compound	system	functional	remark	result
Ge dangling bond bonded to two Si atoms and one Ge atom near the interface between SiO2 and fully relaxed Si0.5Ge0.5(001)	0.5 Å into the Si0.5Ge0.5 from interface 2, total charge +1, reaction: Ge-H + H on an anion → bare Ge + H2	r2SCAN	one path at one site in one model; the same calculation in HSE06 missed its lab check	E_TS − E_IS 0.51 eV; reverse reaction barrier 0.27 eV; energy of the final state relative to the initial state 0.24 eV
Si dangling bond back-bonded to three O atoms near the SiO2/Si(001) interface	3.1 Å into the amorphous SiO2 from interface 1, total charge 0, reaction: Si• + HF → Si-F + H	r2SCAN	one path at one site in one model; not checked against measurements	E_TS − E_IS 0.85 eV
interface-adjacent O vacancy in the Al2O3/In0.5Ga0.5As(001) heterostructure with a cation-terminated In0.5Ga0.5As surface	1.0 Å into the amorphous Al2O3 from interface 1, the upper cation-terminated (001) face of In0.5Ga0.5As against Al2O3, total charge 0, reaction: the O vacancy + H2 → 2 H on its cations	HISS	one path at one site in one model; not checked against measurements	E_TS − E_IS 0.43 eV; reverse reaction barrier 1.94 eV; energy of the final state relative to the initial state -1.51 eV
•Ge≡Si3 dangling-bond center close to the SiO2/relaxed Si0.75Ge0.25(001) interface	0.5 Å into the Si0.75Ge0.25 from interface 2, total charge 0, reaction: Ge• + HF → Ge-F + H	RPBE	one path at one site in one model; the released atom ends up bonded, not free; not checked against measurements	E_TS − E_IS 1.18 eV